Computed values

Crystal & Symmetry & Case & Method & Remark & Surface energy [J/m2] \\
\hline
orthorhombic Ag$_3$Sn(100) & - & t$_{film}$ = 4.8 Å & r²SCAN & - & 0.7 \\
Hf$_2$Ta$_2$NbC$_5$(001) & I4/mmm, no. 139 & t$_{film}$ = 11.2 Å & optB88-vdW & doubtful: it includes the strain energy of another functional's geometry & 2.0 \\
Ca2Pd3Sb2 & C2/m & (100) surface, 14.9 Å film & MS-PBEl & doubtful: it includes the strain energy of another functional's geometry & 0.7 \\
La$_3$Fe$_2$B$_2$N$_3$(100) & I4/mmm, no. 139 & t$_{film}$ = 3.6 Å & HSE06 & doubtful: it includes the strain energy of another functional's geometry & 1.2 \\
RhPt$_2$Ga$_2$(10$\bar{1}$0) & P$\bar{3}$m1, no. 164 & t$_{film}$ = 10.7 Å & HSE12 & doubtful: it includes the strain energy of another functional's geometry & 2.1 \\
cesium hexabromotungstate(IV) & Fm$\bar{3}$m, no. 225 & (111) surface plane, t$_{film}$ = 6.1 Å & BEEF-vdW & doubtful: it includes the strain energy of another functional's geometry & 0.1 \\
Ni3Cu4 & C2/m & (001) surface, 15.6 Å film & PBEsol & - & 2.2 \\
Ca$_2$ZnO$_3$(010) & Immm, no. 71 & t$_{film}$ = 14.0 Å & PBEsol & - & 0.6 \\
Pd$_3$AuSn$_6$(11$\bar{2}$0) & R$\bar{3}$m, no. 166 & t$_{film}$ = 4.4 Å & HSE06 & doubtful: it includes the strain energy of another functional's geometry & 0.7 \\
YAgSe$_2$(001) & P$\bar{4}$2$_1$m, no. 113 & t$_{film}$ = 8.6 Å & HSE06 & - & 0.4 \\
ordered GaP$_{0.2}$Sb$_{0.8}$(100) & Imm2, no. 44 & t$_{film}$ = 6.3 Å & PBEsol & - & 0.6 \\
Zr3Fe2Cu & P4/mmm & (110) surface, 8.8 Å film & LDA & doubtful: it includes the strain energy of another functional's geometry & 2.0 \\
strontium hafnium bismuth oxide (Sr2HfBiO6) & P21/c & (010) surface, 8.9 Å thick film & PBEsol & - & 0.9 \\
TiCoNi$_4$Al$_4$(010) & Cm, no. 8 & t$_{film}$ = 4.1 Å & r²SCAN & - & 1.9 \\
vacancy-ordered double perovskite cesium hafnium bromide(111) & - & t$_{film}$ = 12.4 Å & rMS-RPBEl & doubtful: it includes the strain energy of another functional's geometry & 0.0 \\
LaCoGe$_3$(100) & I4mm, no. 107 & t$_{film}$ = 4.3 Å & r²SCAN+rVV10 & - & 1.3 \\
Ti$_4$CoAl$_3$(010) & Cm, no. 8 & t$_{film}$ = 7.5 Å & HISS & doubtful: it includes the strain energy of another functional's geometry & 2.1 \\
CaMgYZn(110) & F$\bar{4}$3m, no. 216 & t$_{film}$ = 7.8 Å & r²SCAN & - & 0.9 \\
LaCuAlSi$_2$(100) & I$\bar{4}$m2, no. 119 & t$_{film}$ = 4.1 Å & r²SCAN+SOC & - & 1.2 \\
La3Mn2N5 & Immm & (100) surface, 3.6 Å film & PET-OMat-S (machine-learned potential) & not the ground state & 0.8 \\
V$_3$Ru$_4$Ni(100) & I4/mmm, no. 139 & t$_{film}$ = 4.2 Å & BEEF-vdW & doubtful: it includes the strain energy of another functional's geometry & 2.4 \\
MgZrPdZn & F-43m & (110) surface, 4.6 Å film & r²SCAN & - & 1.4 \\
Ti$_3$Ir(110) & Fm$\bar{3}$m, no. 225 & t$_{film}$ = 11.0 Å & rev-vdW-DF2 & doubtful: it includes the strain energy of another functional's geometry & 2.3 \\
Ag$_2$TlAsS$_4$(010) & I222, no. 23 & t$_{film}$ = 13.6 Å & MACE-MPA-0 (machine-learned potential) & - & 0.1 \\
PdNiZnIn & F-43m & (110) surface, 6.5 Å film & PBEsol & - & 1.2 \\
BaInAlTe$_4$(100) & P4/nbm, no. 125 & t$_{film}$ = 12.8 Å & r²SCAN & - & 0.2 \\
IrRhNi$_2$Al$_4$(11$\bar{2}$0) & R$\bar{3}$m, no. 166 & t$_{film}$ = 4.2 Å & r²SCAN & - & 1.9 \\
Ca2Pd3 & P4/mbm & (100) surface, 7.0 Å film & PBEsol & - & 1.1 \\
AlP3 & R-3m & (10-11) surface, 10.2 Å film & rev-vdW-DF2 & doubtful: it includes the strain energy of another functional's geometry & 0.7 \\
Ti$_8$Si(100) & I4/mmm, no. 139 & t$_{film}$ = 8.6 Å & N12 & doubtful: it includes the strain energy of another functional's geometry & 2.2 \\
Pt$_2$Al(100) & Pnma, no. 62 & t$_{film}$ = 10.8 Å & PBEsol & - & 2.1 \\
MgCu$_3$Zn$_2$(10$\bar{1}$0) & P6$_3$/mmc, no. 194 & t$_{film}$ = 3.6 Å & HSE06 & doubtful: it includes the strain energy of another functional's geometry & 1.3 \\